We ran DFT-PBEsol on a Eu atom occupying a Ba lattice site in Ba2ScRuO6 (No. 225) (substituted fraction x = 1/6) (remark: not the ground state) and found that its lattice constant a is 8.048 Å, its mean distance from the doped site to its 12 nearest neighbours is 2.789 Å and its change in volume per atom is -1.245 %.

We ran DFT-r2SCAN on FePtPdNi (I-4m2) and found that its lattice constant a is 3.858 Å and its lattice constant c is 7.203 Å.

We ran DFT-r2SCAN on a S atom occupying a P lattice site in La2Pd5P2 (No. 123) (substituted fraction x = 1/8) and found that its lattice constant a is 4.232 Å, its lattice constant c is 9.286 Å, its mean distance from the doped site to its 5 nearest neighbours is 2.680 Å and its change in volume per atom is 1.734 %.

When Co2AuCuSn4 (P-3m1) is calculated with DFT-r2SCAN, the lattice constant a is 4.044 Å, the lattice constant c is 10.40 Å, the density is 9.618 g/cm³, the mean distance to the nearest neighbour is 2.574 Å and the shortest distance between two atoms is 2.516 Å.